Simulation summary

At the DFT-r2SCAN level, O_i near the SiO<sub>2</sub>/4H-SiC interface, polar (0001) and (000-1) faces (0.7 Å into the amorphous SiO2 from interface 1, the Si face, (0001), of 4H-SiC against SiO2, bonded to 1 C + 1 Si at charge +2, bonded to 1 Si at charge -2) (remark: one site in one model; the same calculation in HSE06 missed its lab check) shows a (+2/0) charge transition level above the VBM of 4H-SiC of 0.16 eV.